Calculated properties

At the r²SCAN level, a (001) slab of WGe2 [Pnma, no. 62] (d_slab = 17.1 Å) shows an average DOS within approximately ±0.2 eV of the Fermi level of 0.268 states/eV per atom. At the MS1 level, TaTi2Si2 [P4/mbm, no. 127] shows an average DOS within approximately ±0.2 eV of the Fermi level of 0.431 states/eV per atom. At the N12 level, a (010) slab of Mo4Nb [Fmmm, no. 69] (d_slab = 9.0 Å) shows an average DOS within approximately ±0.2 eV of the Fermi level of 0.905 states/eV per atom. According to vdW-DF, the (110) surface of La2Ni3 [Cmce] (8.8 Å film) has an average DOS within approximately ±0.2 eV of the Fermi level of 1.004 states/eV per atom. According to MS1, a (110) slab of PdIr8 [I4/mmm, no. 139] (d_slab = 11.5 Å) has an average DOS within approximately ±0.2 eV of the Fermi level of 1.138 states/eV per atom. At the LDA level, a (101) slab of In2FeSe4 [I-42m, no. 121] (d_slab = 15.4 Å) shows an average DOS within approximately ±0.2 eV of the Fermi level of 0.548 states/eV per atom, a spin polarization near EF of -99.71 % and a largest local spin magnetic moment μ_spin of 3.374 Bohr magnetons. According to vdW-DF-C09, a (010) slab of Rh6VMg5 [Cmmm, no. 65] (d_slab = 19.4 Å) has an average DOS within approximately ±0.2 eV of the Fermi level of 0.444 states/eV per atom. At the r2SCAN+rVV10 level, PdPtSi2 [P21/m, no. 11] shows an average DOS within approximately ±0.2 eV of the Fermi level of 0.229 states/eV per atom. According to LDA, AlCoRhRu [P3m1, no. 156] has an average DOS within approximately ±0.2 eV of the Fermi level of 1.063 states/eV per atom, a Fermi velocity averaged over the Fermi surface of 2.511 10⁵ m/s, a spin polarization near EF of -20.71 % and a largest local spin magnetic moment μ_spin of 1.629 Bohr magnetons. At the PBEsol level, Pt5Co [Cmmm, no. 65] shows an average DOS within approximately ±0.2 eV of the Fermi level of 1.312 states/eV per atom, a spin polarization near EF of -31.07 %, a Voigt–Reuss–Hill shear modulus of 101.5 GPa, a Young's modulus E in the Hill approximation of 271.1 GPa, a largest local spin magnetic moment μ_spin of 2.071 Bohr magnetons and a Poisson's ratio (Voigt–Reuss–Hill average) of 0.335. According to PBEsol, a (0001) slab of Mo4Nb5 [P-3m1, no. 164] (d_slab = 8.3 Å) has an average DOS within approximately ±0.2 eV of the Fermi level of 0.814 states/eV per atom. At the HSE06 level, a (100) slab of In4SbSe3 [I4/mmm, no. 139] (d_slab = 8.8 Å) shows an average DOS within approximately ±0.2 eV of the Fermi level of 0.280 states/eV per atom. According to PBEsol, a (100) slab of NiPd3Fe2 [C2/m, no. 12] (d_slab = 15.8 Å) has an average DOS within approximately ±0.2 eV of the Fermi level of 0.842 states/eV per atom, a spin polarization near EF of -64.38 % and a largest local spin magnetic moment μ_spin of 3.264 Bohr magnetons. At the HSE06 level, NbTi2C [C2/m, no. 12] shows an average DOS within approximately ±0.2 eV of the Fermi level of 0.663 states/eV per atom and a Fermi velocity averaged over the Fermi surface of 3.663 10⁵ m/s. According to optPBE-vdW, a (101) slab of Sn2Pd4Ca [I4/mcm, no. 140] (d_slab = 8.7 Å) has an average DOS within approximately ±0.2 eV of the Fermi level of 0.451 states/eV per atom. According to HSE06, a (110) thin film of Bi2InY (roughly 9 Å in thickness, outermost Y sites occupied by Sc) (remark: doubtful) has an average DOS within approximately ±0.2 eV of the Fermi level of 0.350 states/eV per atom. At the HSE06 level, a (001) slab of AlPtSc [Pnma, no. 62] (d_slab = 3.8 Å) shows an average DOS within approximately ±0.2 eV of the Fermi level of 0.512 states/eV per atom. According to optB88-vdW, a (101) slab of InZn2Au2 [I4/mmm, no. 139] (d_slab = 10.7 Å) has an average DOS within approximately ±0.2 eV of the Fermi level of 0.294 states/eV per atom. According to rVV10, an isolated sheet of ReMoTiS6 [Cm, no. 8] (2L) has an average DOS within approximately ±0.2 eV of the Fermi level of 0.215 states/eV per atom. According to r2SCAN+SOC, Nb5Ti [Cmmm, no. 65] has an average DOS within approximately ±0.2 eV of the Fermi level of 1.464 states/eV per atom. At the HSE06 level, Sc3NiCu2 [Cmmm] shows an average DOS within approximately ±0.2 eV of the Fermi level of 0.502 states/eV per atom. At the HSE12s+SOC level, a (11-20) slab of TaHfB4 [P6/mmm, no. 191] (d_slab = 6.2 Å) shows an average DOS within approximately ±0.2 eV of the Fermi level of 0.226 states/eV per atom. According to r²SCAN, a (110) slab of Al3Ni2Pd [P4/mmm, no. 123] (d_slab = 10.3 Å) has an average DOS within approximately ±0.2 eV of the Fermi level of 0.431 states/eV per atom. At the PBEsol level, Ga4Ag2Sc3 [C2/m, no. 12] shows an average DOS within approximately ±0.2 eV of the Fermi level of 0.592 states/eV per atom.